First-principles data

With WC, we obtain for TaNbAl₄ [F4̄3m, #216] a volume of 15.6 Å³/atom. With GGA-PBEsol, we obtain for Hf2S [P63/mmc] (+1.5% biaxial strain in the (0001) plane, other dimensions held) a density of states within about 0.2 eV of the Fermi level of 0.424 states/eV per atom, an energy relative to the unstrained cell of 7.614 meV/atom and a mean in-plane stress, positive in tension of 4.274 GPa. With HISS, we obtain for ZnScGaSe₂STe [P1, #1] (remark: doubtful: it includes the strain energy of another functional's geometry) an energy of mixing from ZnScGaSe3Te and ZnScGaS3Te in the P1 structure of 3.591 meV/atom. With HSE, we obtain for tetrarooseveltite (BiAsO₄) a theoretical band gap of 4.42 eV. With SevenNet-0+D3(BJ) (machine-learned potential), we obtain for Ga2S5 [C2/m] a volume of 20.7 Å³/atom. Calculations on BaCu₂In [Pmma, #51] with SevenNet-l3i5 (machine-learned potential) yield a volume of 23.9 Å³/atom. With GGA-PBEsol, we obtain for HgZnSeTe [I2₁2₁2₁, #24] (at 8 GPa) a volume of 24.9 Å³/atom. Calculations on HfNi₂Si₂ [I4/mmm, #139] with HSE yield a volume of 13.4 Å³/atom. Calculations on Li₂GeSeTe [P2₁/m, #11] with revM06 yield a theoretical smallest direct gap of 3.162 eV. Calculations on LiNbSO6 [R3] with GGA-PBEsol yield a hole mass (harmonic mean over directions) of 2.693 m_e, a shear modulus (Hill average) of 127.5 GPa, a Young's modulus (Hill average) of 299.8 GPa, an elastic constant C11 of 302.2 GPa, an elastic constant C12 of 32.91 GPa and an elastic constant C13 of 99.51 GPa. With r²SCAN+rVV10, we obtain for BaNbP₂O₈ [C2/m, #12] (+2.25% uniaxial strain along [100]) (remark: doubtful: a missing or small moment may come from starting with too little spin, or none) a density of states within about 0.4 eV of the Fermi level of 0.446 states/eV per atom. With GGA-PBEsol, we obtain for CdZn₃Se₃Te [Pmm2, #25] (+1.2% uniaxial strain along [010]) (remark: without LO-TO splitting) a highest zone-center phonon frequency of 217 cm-1.